Simulation summary

hexagonal terbium manganese phosphide (Tb<sub>2</sub>Mn<sub>12</sub>P<sub>7</sub>) in P-6 | DFT (r2SCAN) | mean Bader effective charge Q<sub>B</sub> of Tb 1.55 e | mean Bader effective charge Q<sub>B</sub> of Mn 0.58 e | mean Bader effective charge Q<sub>B</sub> of P -1.45 e